Calculated properties

- Ge5SiC2 (Pm, monoclinic): HSE06 (remark: doubtful: it includes the strain energy of another functional's geometry) energy of formation 0.6 eV per atom